* theta-alumina in C2/m, #12, complex formed by Al-site Ga and an O monovacancy, charge -1, spin 1/2, on the Al site with 4 O at a mean 1.77 Å and the O site with 3 Al at a mean 1.79 Å, about C1 symmetry, nucleus: O with 3 Al at 1.75 to 1.86 Å, 3.37 Å from the atom with the most spin: DD-PBE0 on HSE06 geometries ¹⁷O A_iso -34.2 MHz, axial component of the ¹⁷O hyperfine tensor, (A∥ − A_iso)/2 -2.40 MHz, ¹⁷O quadrupole coupling constant 4.10 MHz, atomic spin population (Voronoi partitioning) 0.023 electrons
* monoclinic HfO2 in P21/c, C on O's site next to Mg on Hf's site, charge +1, spin 1/2, on the O site with 3 Hf at a mean 2.08 Å, about C1 symmetry, nucleus: O with 3 Hf at 2.08 to 2.23 Å and 1 Mg at 2.10 Å, 3.12 Å from the atom with the most spin: DD-PBE0 on HSE06 geometries ¹⁷O A_iso -13.7 MHz, axial component of the ¹⁷O hyperfine tensor, (A∥ − A_iso)/2 -3.31 MHz, ¹⁷O quadrupole coupling constant 1.46 MHz, atomic spin population (Voronoi partitioning) 0.024 electrons
* monoclinic zirconia, complex formed by Zr-site Ga and Zr-site Nb, charge -1, spin 1/2, about C1 symmetry, nucleus: O with 1 Nb at 2.13 Å and 3 Zr at 2.16 to 2.28 Å, 2.13 Å from the atom with the most spin: PBEsol on HSE06 geometries ¹⁷O A_iso 1.22 MHz, axial component of the ¹⁷O hyperfine tensor, (A∥ − A_iso)/2 -2.42 MHz, ¹⁷O quadrupole coupling constant 1.08 MHz, atomic spin population (Voronoi partitioning) 0.025 electrons